First-principles data

gaseous GaCl3(C2H4), name: trichloro(ethylene)gallium by r2SCAN-D4//ωB97X-D3(BJ) (remark: not checked against measurements) => vertical ionization energy 10.42 eV, adiabatic electron affinity 2.26 eV, anion vertical detachment energy 3.43 eV
gaseous GeMe2(SiH3), name: dimethyl(silyl)germanium by CCSD(T)//ωB97X-D3(BJ) (remark: not checked against measurements) => vertical ionization energy 7.37 eV, adiabatic ionization energy 6.54 eV, vertical electron affinity 0.91 eV, adiabatic electron affinity 1.66 eV, anion vertical detachment energy 2.27 eV
gaseous GeF3Br, name: bromotrifluorogermane by B2GP-PLYP-D3(BJ)//ωB97X-D3(BJ) => vertical ionization energy 12.29 eV
gaseous c-C3F6O, name: hexafluoropropylene oxide by CCSD(T)//ωB97X-D3(BJ) => vertical ionization energy 12.96 eV
gaseous Sn(NMe2)4, name: tetrakis(dimethylamido)tin (TDMASn) by B2GP-PLYP-D3(BJ)//ωB97X-D3(BJ) (remark: not checked against measurements) => vertical ionization energy 7.44 eV, adiabatic ionization energy 7.04 eV, adiabatic electron affinity 0.25 eV, anion vertical detachment energy 1.43 eV
gaseous Zn(NCO), name: (isocyanato)zinc by B2GP-PLYP-D3(BJ)//ωB97X-D3(BJ) (remark: not checked against measurements) => vertical ionization energy 9.18 eV, adiabatic ionization energy 8.91 eV, vertical electron affinity 1.92 eV, adiabatic electron affinity 2.21 eV, anion vertical detachment energy 2.72 eV
gaseous MoCl4(PMe3), name: tetrachloro(trimethylphosphine)molybdenum by r2SCAN-D4//ωB97X-D3(BJ) (remark: not checked against measurements) => vertical ionization energy 7.83 eV, adiabatic ionization energy 7.77 eV, vertical electron affinity 1.61 eV, adiabatic electron affinity 2.49 eV, anion vertical detachment energy 2.91 eV
gaseous Bi(SiH3)2, name: bis(silyl)bismuth by ωB97M-V//ωB97X-D3(BJ) (remark: not checked against measurements) => vertical ionization energy 7.68 eV, adiabatic ionization energy 7.45 eV, vertical electron affinity 1.76 eV, adiabatic electron affinity 1.91 eV, anion vertical detachment energy 2.05 eV
gaseous Ti(NMe2)4, name: tetrakis(dimethylamido)titanium (TDMAT) by r2SCAN-D4//ωB97X-D3(BJ) (remark: not checked against measurements) => vertical ionization energy 6.79 eV, adiabatic ionization energy 6.50 eV, adiabatic electron affinity 0.13 eV, anion vertical detachment energy 0.55 eV
gaseous MnF4, name: manganese tetrafluoride by CCSD(T)//ωB97X-D3(BJ) (remark: not checked against measurements; a large triples correction; spin-contaminated) => vertical ionization energy 12.92 eV, anion vertical detachment energy 6.74 eV
gaseous TaF5(C2H4), name: (ethylene)pentafluorotantalum by r2SCAN-D4//ωB97X-D3(BJ) (remark: not checked against measurements) => vertical ionization energy 11.57 eV, vertical electron affinity 0.62 eV, adiabatic electron affinity 1.78 eV, anion vertical detachment energy 2.93 eV
gaseous Si2HCl5, name: pentachlorodisilane by PBE0-D3(BJ)//ωB97X-D3(BJ) => vertical ionization energy 10.21 eV, adiabatic ionization energy 9.52 eV
gaseous TiCl(OH), name: chloro(hydroxo)titanium by ωB97M-V//ωB97X-D3(BJ) (remark: not checked against measurements) => vertical ionization energy 7.67 eV, adiabatic ionization energy 7.42 eV, vertical electron affinity 0.86 eV, adiabatic electron affinity 0.92 eV, anion vertical detachment energy 0.92 eV
gaseous SiH2FCl, name: chlorofluorosilane by CCSD(T)//ωB97X-D3(BJ) => vertical ionization energy 12.12 eV, adiabatic ionization energy 11.68 eV
gaseous ZnEtI, name: ethyliodozinc by PBE0-D3(BJ)//ωB97X-D3(BJ) (remark: an electronic state is unsure) => vertical ionization energy 9.26 eV
gaseous SnHCl, name: chlorohydridotin by CCSD(T)//ωB97X-D3(BJ) (remark: not checked against measurements) => vertical ionization energy 9.37 eV, adiabatic ionization energy (the cation is rearranged) 8.56 eV, vertical electron affinity 1.27 eV, adiabatic electron affinity 1.41 eV, anion vertical detachment energy 1.49 eV
gaseous NbF2Cl2, name: dichlorodifluoroniobium by B2GP-PLYP-D3(BJ)//ωB97X-D3(BJ) (remark: not checked against measurements) => vertical ionization energy 8.27 eV, adiabatic ionization energy 7.94 eV, vertical electron affinity 1.22 eV
gaseous ZrCl3(NEt2), name: trichloro(diethylamido)zirconium by r2SCAN-D4//ωB97X-D3(BJ) (remark: not checked against measurements) => vertical ionization energy 8.72 eV, adiabatic ionization energy 8.12 eV, vertical electron affinity 0.35 eV, adiabatic electron affinity 1.02 eV, anion vertical detachment energy 1.49 eV
gaseous RuCl2(NH2), name: amidodichlororuthenium by PBE0-D3(BJ)//ωB97X-D3(BJ) (remark: not checked against measurements) => vertical ionization energy 8.59 eV, adiabatic ionization energy 8.48 eV, vertical electron affinity 1.75 eV, adiabatic electron affinity 2.43 eV, anion vertical detachment energy 2.77 eV
gaseous BiH, name: bismuth monohydride by PBE0-D3(BJ)//ωB97X-D3(BJ) (remark: not checked against measurements) => vertical ionization energy 8.13 eV, vertical electron affinity 1.22 eV, adiabatic electron affinity 1.24 eV, anion vertical detachment energy 1.23 eV
gaseous Ru(chd)(CO), name: carbonyl(1,3-cyclohexadiene)ruthenium by r2SCAN-D4//ωB97X-D3(BJ) (remark: not checked against measurements) => vertical ionization energy 7.33 eV, adiabatic ionization energy 6.75 eV, vertical electron affinity 0.59 eV, adiabatic electron affinity 0.88 eV, anion vertical detachment energy 0.94 eV
gaseous W(CO)2(NO), name: dicarbonyl(nitrosyl)tungsten by PBE0-D3(BJ)//ωB97X-D3(BJ) (remark: not checked against measurements) => vertical ionization energy 7.37 eV, adiabatic ionization energy 6.98 eV, vertical electron affinity 1.79 eV
gaseous CrOBr2, name: dibromooxochromium by B2GP-PLYP-D3(BJ)//ωB97X-D3(BJ) (remark: not checked against measurements; spin-contaminated) => vertical ionization energy 10.69 eV, adiabatic ionization energy 10.58 eV, vertical electron affinity 2.43 eV, adiabatic electron affinity 2.88 eV
gaseous BCl2(OH2), name: aquadichloroboron by ωB97M-V//ωB97X-D3(BJ) (remark: not checked against measurements) => vertical ionization energy 7.19 eV, adiabatic ionization energy 5.54 eV, adiabatic electron affinity (the anion is in loosely held pieces) 1.66 eV, anion vertical detachment energy (the anion is in loosely held pieces) 2.73 eV